DFT results

GeSi2N4 in Pm; DFT-LDA; calculated widest gap near the Fermi level 3.813 eV; calculated gap between filled and empty levels 3.813 eV
W4S7Se in P3m1, Cl substituting for S (site 7 of 7), 1 in 21; LAK; calculated widest gap near the Fermi level 0.455 eV; calculated gap between filled and empty levels 0.000 eV
Ge2SSe, sheet; DFT-LDA; calculated widest gap near the Fermi level 1.056 eV; calculated gap between filled and empty levels 1.056 eV
Sr2CaO3 in P-3m1, H substituting for O (next to 3 Ca and 3 Sr), under -2.4% of biaxial strain in the (0001) plane ({111} on the underlying cubic axes), 1 in 12; HSE; calculated widest gap near the Fermi level 4.501 eV; calculated gap between filled and empty levels 0.000 eV
GaSc2Al3N6 in Amm2; DFT-LDA; calculated widest gap near the Fermi level 1.489 eV; calculated gap between filled and empty levels 1.489 eV
Hf2ZrTiO8 in I-42m; HSEsol; calculated widest gap near the Fermi level 4.962 eV; calculated gap between filled and empty levels 4.962 eV
YSc2In2N5 in R3m, substitutional zirconium impurity at the scandium site (Zr_Sc) (site 1 of 2), dopant: Zr, 16.7%; DFT-LDA; calculated widest gap near the Fermi level 0.525 eV; calculated gap between filled and empty levels 0.000 eV
Ba3HfTi2O9 in Pmm2, neutral vacant oxygen site (Vac_O) (site 3 of 6), 30-atom supercell; GGA-PBE (remark: doubtful: the moment doesn't fit the electron count, so bands are partly filled on this k-mesh); calculated widest gap near the Fermi level 1.551 eV; calculated gap between filled and empty levels 0.000 eV